compound	system	method	remark	out-of-plane distance between the interfacial atomic planes of layers 1 and 2 from the bottom [angstrom]	out-of-plane distance between the interfacial atomic planes of layers 2 and 3 from the bottom [angstrom]	out-of-plane distance between the interfacial atomic planes of layers 3 and 4 from the bottom [angstrom]	out-of-plane distance between the interfacial atomic planes of layers 4 and 5 from the bottom [angstrom]	out-of-plane distance between the interfacial atomic planes of layers 5 and 6 from the bottom [angstrom]
6-layer MoS2 multilayer with the stacking sequence AbA CaC AbA CaC AbA BcB	sites labeled bottom to top, uppercase for anions and lowercase for cations	optB86b-vdW	not checked against measurements	3.039	3.036	3.036	3.036	3.038